First-principles data

[r2SCAN] hafnium(IV) selenide (P6₃/mmc): theoretical band gap = 0.00 eV [experimental value: HfSe2 (phase not stated): band gap = 1.13 eV (indirect, bulk)]
[PBE0@PBE] zinc-blende gallium mononitride(110) (F-43m), 6.4 Å film: theoretical band gap = 3.32 eV [experimental value: bulk GaN (zincblende, F-43m): band gap = 3.3 eV (0 K)]